Simulation summary

PBEsol run on CaPd₂P₂ (I4/mmm, tetragonal) finished: lowest optical phonon at the zone centre (negative if imaginary) = 79.78 cm⁻¹
PBEsol run on CaCuSi (P-62m) finished: lowest optical phonon at the zone centre (negative if imaginary) = 102.6 cm⁻¹
EAM (force field) run on γ-TiCu (P4/nmm), at 6 GPa finished: lowest optical phonon at the zone centre (negative if imaginary) = 180.5 cm⁻¹
Tersoff (force field) run on ordered Ge₀.₈₇₅Si₀.₁₂₅ (Amm2, orthorhombic), +6.75% shear, axes [001] and [100] finished: lowest optical phonon at the zone centre (negative if imaginary) = 104.7 cm⁻¹
PBEsol run on PtAu (P6̄m2, hexagonal), (0001)-plane biaxial strain: +2.25% finished: lowest optical phonon at the zone centre (negative if imaginary) = 46.02 cm⁻¹
PET-MAD-S 1.6 (machine-learned potential) run on antimony telluride, isolated sheet finished: lowest optical phonon at the zone centre (negative if imaginary) = 46.51 cm⁻¹
r²SCAN+rVV10 run on Be2RuPt (P4/mmm), at 4 GPa finished: lowest optical phonon at the zone centre (negative if imaginary) = 119.4 cm⁻¹
PBE run on ordered Ta₀.₅Nb₀.₅C (P4/mmm, tetragonal) finished: lowest optical phonon at the zone centre (negative if imaginary) = 176.3 cm⁻¹
PBEsol run on Ge2SiN4 (Cc), -1% uniaxial strain along [010] finished: lowest optical phonon at the zone centre (negative if imaginary) = 161.8 cm⁻¹, mean electronic relative permittivity = 5.389, long-wavelength refractive index (mean over directions) = 2.321
MACE-MPA-0+D3(BJ) (machine-learned potential) run on antiperovskite Ca3SnO (Pm-3m), -1.5% biaxial strain in the (001) plane finished: lowest optical phonon at the zone centre (negative if imaginary) = 118.6 cm⁻¹
PBE run on LaAlP₂ (P3m1, trigonal) finished: lowest optical phonon at the zone centre (negative if imaginary) = 50.93 cm⁻¹
SevenNet-l3i5 (machine-learned potential) run on PdCo₅ (P6̄m2, hexagonal) finished: lowest optical phonon at the zone centre (negative if imaginary) = 56.83 cm⁻¹
SevenNet-l3i5 (machine-learned potential) run on thorium titanate (C2/m, monoclinic), [001] axis strained uniaxially by +1% finished: lowest optical phonon at the zone centre (negative if imaginary) = 99.94 cm⁻¹
MACE-MPA-0 (machine-learned potential) run on gallium arsenide (R3̄m, rhombohedral), keeping the GaP lattice finished: lowest optical phonon at the zone centre (negative if imaginary) = 37.84 cm⁻¹
MACE-MPA-0 (machine-learned potential) run on ordered Mg₀.₂₅Cd₀.₅Zn₀.₂₅O (Amm2, orthorhombic) finished: lowest optical phonon at the zone centre (negative if imaginary) = 54.22 cm⁻¹
PBEsol run on palladium ditelluride, isolated sheet, biaxial in-plane strain ε = +2% finished: lowest optical phonon at the zone centre (negative if imaginary) = 64.71 cm⁻¹
PBEsol run on zinc-blende InP (F-43m), -2% uniaxial strain along [111] finished: lowest optical phonon at the zone centre (negative if imaginary) = 297.9 cm⁻¹
PBE+U run on AgCoO2 (R-3m), +1.5% uniaxial strain along [0001] finished: lowest optical phonon at the zone centre (negative if imaginary) = 90.34 cm⁻¹
PBEsol run on α-quartz germanium dioxide, external pressure of 1.5 GPa finished: lowest optical phonon at the zone centre (negative if imaginary) = 120.8 cm⁻¹
PBEsol run on InAlSe₃ (P6₃/mmc, hexagonal) finished: lowest optical phonon at the zone centre (negative if imaginary) = -86.43 cm⁻¹
rev-vdW-DF2 run on boron nitride (P6̄m2, hexagonal), (0001)-plane biaxial strain: +2% finished: lowest optical phonon at the zone centre (negative if imaginary) = 56.19 cm⁻¹
rev-vdW-DF2 run on WSeTe (P-6m2), -0.5% biaxial strain in the (0001) plane finished: lowest optical phonon at the zone centre (negative if imaginary) = 23.02 cm⁻¹
PET-MAD-S 1.6 (machine-learned potential) run on V₂NbCN₂ (Immm, orthorhombic) finished: lowest optical phonon at the zone centre (negative if imaginary) = 24.44 cm⁻¹
LDA run on γ-InSe (R3m) finished: lowest optical phonon at the zone centre (negative if imaginary) = 40.04 cm⁻¹